RPBE on rescaled r²SCAN geometries predicts that a free-standing 0.84 nm diameter [100] nanowire of Ir [Fm-3m] (15 atoms per repeat) (remark: the relaxation wasn't fully converged; functionals differ widely on its moments) has a DOS at E_F of 1.78 states/(eV atom).